Computed values

crystal	space group	method	result
MgNiMnF<sub>6</sub>	P2<sub>1</sub>/c	Boltzmann equation in r2SCAN+U	wave-like tunneling fraction of the lattice thermal conductivity at 300 K from the Boltzmann transport equation with r2SCAN+U 12.77 %; r2SCAN+U BTE mode-averaged phonon linewidth normalized by frequency at 300 K 1.86 %
Mg2FeSbO6	R3	Boltzmann equation in r2SCAN+U	wave-like tunneling fraction of the lattice thermal conductivity at 300 K from the Boltzmann transport equation with r2SCAN+U 2.00 %; r2SCAN+U BTE mode-averaged phonon linewidth normalized by frequency at 300 K 1.20 %
BaCr<sub>2</sub>VO<sub>6</sub>	C2/m	Boltzmann equation in r2SCAN+U	wave-like tunneling fraction of the lattice thermal conductivity at 300 K from the Boltzmann transport equation with r2SCAN+U 3.75 %; mean relative phonon linewidth at 300 K (r2SCAN+U) 1.3 %
triclinic FeVO4	P-1	Boltzmann equation in r2SCAN+U	wave-like tunneling fraction of the lattice thermal conductivity at 300 K from the Boltzmann transport equation with r2SCAN+U 16.88 %; r2SCAN+U BTE mode-averaged phonon linewidth normalized by frequency at 300 K 2.52 %
monoclinic WO<sub>2</sub>	-	Boltzmann equation in r2SCAN+U	wave-like tunneling fraction of the lattice thermal conductivity at 300 K from the Boltzmann transport equation with r2SCAN+U 1.43 %; r2SCAN+U BTE mode-averaged phonon linewidth normalized by frequency at 300 K 0.91 %
Li<sub>2</sub>Mn<sub>2</sub>OF<sub>6</sub>	P-1	Boltzmann equation in r2SCAN+U	wave-like tunneling fraction of the lattice thermal conductivity at 300 K from the Boltzmann transport equation with r2SCAN+U 26.30 %; r2SCAN+U BTE mode-averaged phonon linewidth normalized by frequency at 300 K 4.35 %
WSi<sub>2</sub>O<sub>6</sub>	C2/c	Boltzmann equation in r2SCAN+U	wave-like tunneling fraction of the lattice thermal conductivity at 300 K from the Boltzmann transport equation with r2SCAN+U 6.76 %; r2SCAN+U BTE mode-averaged phonon linewidth normalized by frequency at 300 K 1.76 %
KFePtO<sub>4</sub>	Pmmn	Boltzmann equation in r2SCAN+U	wave-like tunneling fraction of the lattice thermal conductivity at 300 K from the Boltzmann transport equation with r2SCAN+U 3.69 %; mean relative phonon linewidth at 300 K (r2SCAN+U) 1.4 %
BiMnGaO<sub>5</sub>	P-1	Boltzmann equation in r2SCAN+U	wave-like tunneling fraction of the lattice thermal conductivity at 300 K from the Boltzmann transport equation with r2SCAN+U 11.67 %; mean relative phonon linewidth at 300 K (r2SCAN+U) 2.6 %
V<sub>2</sub>SiO<sub>4</sub>	Pmma	Boltzmann equation in r2SCAN+U	wave-like tunneling fraction of the lattice thermal conductivity at 300 K from the Boltzmann transport equation with r2SCAN+U 1.06 %; r2SCAN+U BTE mode-averaged phonon linewidth normalized by frequency at 300 K 0.71 %
majindeite (Mg<sub>2</sub>Mo<sub>3</sub>O<sub>8</sub>)	-	Boltzmann equation in r2SCAN+U	wave-like tunneling fraction of the lattice thermal conductivity at 300 K from the Boltzmann transport equation with r2SCAN+U 2.00 %; r2SCAN+U anisotropy ratio (max/min) of the lattice thermal conductivity at 300 K 1.9; r2SCAN+U phonon thermal conductivity at 300 K in the direction of poorest heat conduction 12.07 W/mK; mean relative phonon linewidth at 300 K (r2SCAN+U) 0.8 %; r2SCAN+U BTE lattice thermal conductivity κ<sub>lat</sub> at 300 K, averaged over x, y and z 19.11 W/mK
Pt<sub>2</sub>TiO<sub>6</sub>	Pnnm	Boltzmann equation in r2SCAN+U	wave-like tunneling fraction of the lattice thermal conductivity at 300 K from the Boltzmann transport equation with r2SCAN+U 2.19 %; κ<sub>L</sub>,max/κ<sub>L</sub>,min at 300 K from the r²SCAN+U phonon BTE 2.94; smallest principal value of the lattice thermal conductivity tensor at 300 K from the Boltzmann transport equation with r²SCAN+U 14.06 W/mK; r2SCAN+U BTE mode-averaged phonon linewidth normalized by frequency at 300 K 1.64 %; r2SCAN+U BTE lattice thermal conductivity κ<sub>lat</sub> at 300 K, averaged over x, y and z 24.28 W/mK
CuGeO<sub>3</sub>	P2<sub>1</sub>/c	Boltzmann equation in r2SCAN+U	wave-like tunneling fraction of the lattice thermal conductivity at 300 K from the Boltzmann transport equation with r2SCAN+U 4.00 %; r2SCAN+U BTE mode-averaged phonon linewidth normalized by frequency at 300 K 1.20 %
MgVO<sub>2</sub>	I4<sub>1</sub>/amd	Boltzmann equation in r2SCAN+U	wave-like tunneling fraction of the lattice thermal conductivity at 300 K from the Boltzmann transport equation with r2SCAN+U 1.04 %; r2SCAN+U BTE mode-averaged phonon linewidth normalized by frequency at 300 K 0.75 %
Zn<sub>2</sub>W<sub>3</sub>O<sub>8</sub>	R-3m	Boltzmann equation in r2SCAN+U	wave-like tunneling fraction of the lattice thermal conductivity at 300 K from the Boltzmann transport equation with r2SCAN+U 3.40 %; κ<sub>L</sub>,max/κ<sub>L</sub>,min at 300 K from the r²SCAN+U phonon BTE 3.27; smallest principal value of the lattice thermal conductivity tensor at 300 K from the Boltzmann transport equation with r²SCAN+U 3.89 W/mK; r2SCAN+U BTE mode-averaged phonon linewidth normalized by frequency at 300 K 1.11 %; average κ<sub>lat</sub> (r2SCAN+U, 300 K) 9.80 W/mK
LiFe<sub>2</sub>F<sub>7</sub>	P2<sub>1</sub>/c	Boltzmann equation in r2SCAN+U	wave-like tunneling fraction of the lattice thermal conductivity at 300 K from the Boltzmann transport equation with r2SCAN+U 28.62 %; mean relative phonon linewidth at 300 K (r2SCAN+U) 4.1 %
Y<sub>6</sub>Cu<sub>11</sub>O<sub>24</sub>	P-1	Boltzmann equation in r2SCAN+U	wave-like tunneling fraction of the lattice thermal conductivity at 300 K from the Boltzmann transport equation with r2SCAN+U 4.00 %; mean relative phonon linewidth at 300 K (r2SCAN+U) 0.9 %
PtVO<sub>4</sub>	P-42<sub>1</sub>m	Boltzmann equation in r2SCAN+U	wave-like tunneling fraction of the lattice thermal conductivity at 300 K from the Boltzmann transport equation with r2SCAN+U 0.88 %; r2SCAN+U BTE mode-averaged phonon linewidth normalized by frequency at 300 K 0.91 %
Mo<sub>2</sub>O<sub>3</sub>	Pbcn	Boltzmann equation in r2SCAN+U	wave-like tunneling fraction of the lattice thermal conductivity at 300 K from the Boltzmann transport equation with r2SCAN+U 1.38 %; r2SCAN+U BTE mode-averaged phonon linewidth normalized by frequency at 300 K 0.77 %
spinel Li<sub>2</sub>NiGe<sub>3</sub>O<sub>8</sub>	-	Boltzmann equation in r2SCAN+U	wave-like tunneling fraction of the lattice thermal conductivity at 300 K from the Boltzmann transport equation with r2SCAN+U 4.83 %; mean relative phonon linewidth at 300 K (r2SCAN+U) 1.1 %